Simulation summary

Ta diffusion along the Σ5 (210)[001] symmetric tilt grain boundary in fcc Cu by DFT-PBEsol (remark: the same calculation in r2SCAN missed its lab check) => activation energy for migration of the Ta interstitial or interstitialcy along [001] 1.70 eV, activation energy for migration of the Ta interstitial or interstitialcy along [1-20] 1.70 eV
Ta diffusion along the Σ9 (114)[1-10] symmetric tilt grain boundary in bcc Mo by DFT-PBEsol (remark: the same calculation in r2SCAN missed its lab check; may depend on the cell's width) => activation energy for migration of the Ta interstitial or interstitialcy along [1-10] 1.90 eV
Ta diffusion along the coincidence interface of Mo(001) with TiN(001), matched at 8:9 surface cells, rotated by 45°, TiN strained by -0.7% and -0.7% by RPBE (remark: the same calculation in r2SCAN missed its lab check; an idealized interface; may depend on the cell's width) => activation energy for migration of the Ta interstitial or interstitialcy along [010] 1.72 eV, activation energy for migration of the Ta interstitial or interstitialcy along [-100] 1.72 eV